First-principles data

According to optB88-vdW//r2SCAN+rVV10, the reaction O-H* + MoO2Cl2 → O-MoO2Cl* + HCl at a full inhibitor layer of (dimethylamino)trimethylsilane (bound by SiMe3(NMe2) + H* → SiC3H9* + C2H7N; 3.1 per nm²) on hydroxylated monoclinic HfO2(-111), with 2.3 terminal OH and 2.3 bridging OH per nm² (1.31 nm² cell) (remark: not checked against measurements) has an overall energy change of reaction from isolated reactants to isolated products of 1.43 eV.